Calculated properties

Within rev-vdW-DF2, BiSbAsTe3SI in Pm, No. 6 is found to have a net magnetic moment μ of 0.00 μ_B/atom.

Within r2SCAN, Al3Ni2Mn4 in I4/mmm, No. 139 is found to have a crystal density of 5.98 g/cm³, an energy above the lowest-energy combination of other phases of 29 meV atom⁻¹, an energy of cohesion of 4.02 eV/atom and a DOS(EF) of 0.53 per eV per atom.

The (010) surface of ZnBr2 in Ibam was studied in r2SCAN+rVV10, where its surface formation energy equals 0.10 J m-2.

Within r2SCAN+DMFT at 600 K with a fixed double counting, paramagnetic, with an assumed rate for phonons, CoFe3Si4 in P3, No. 143 (double counting: fixed, bands: r2scan, kelvin: 600) is found to have a DMFT-calculated specific electrical resistance at 600 K of 411 μΩ·cm.

InHg in P4/mmm, No. 123 was studied in r2SCAN+rVV10, where its net magnetic moment μ equals 0.00 μ_B/atom.

Ni3Nb2MgSb4 in I-42d, No. 122 was studied in r2SCAN, where its crystal density equals 8.06 g/cm³, its energy above the lowest-energy combination of other phases equals 195 meV atom⁻¹, its energy of cohesion equals 4.07 eV/atom and its DOS(EF) equals 0.26 per eV per atom.

Within Boltzmann equation in PET-MAD, on a structure that the potential relaxed and DFT didn't, CsCdSb in P4/nmm (temperature: 300) is found to have an average κL at 300 K (MLIP, BTE) of 1.09 W/m·K, a lattice thermal conductivity along the most conductive direction at 300 K from the Boltzmann transport equation with a machine-learned potential of 1.39 W/m·K, a LTC in the most thermally resistive direction at 300 K from the phonon Boltzmann equation with MLIP force constants of 0.49 W/m·K, a ratio of largest to smallest principal lattice thermal conductivity at 300 K from the phonon Boltzmann equation with a machine-learnt potential of 2.86, a mean lattice contribution to the thermal conductivity at 300 K with all elements monoisotopic (Boltzmann equation, machine-learnt potential) of 1.09 W/m·K and a mean relative phonon linewidth at 300 K (BTE, machine-learning potential) of 4.23 %.

the ZrGeSi(131) surface in Cmcm, No. 63 was studied in r2SCAN, where its surface formation energy equals 1.40 J m-2.